## TiCl$_{4}$ on TiN(111) with the next N layer replaced by a full layer of F, coverage 1.08 per nm², intact
r²SCAN+rVV10 results
remark: an idealized termination
shortest adsorbate-surface Ti(ads)···F(surf) contact (non-bonded): 3.51 angstrom
largest change in Ti-Cl bond length on adsorption: 0.012 angstrom